HSE06+D3 gives Pt1 S8 Sn3 [#164] an average volume per atom of 22.1 A^3/atom.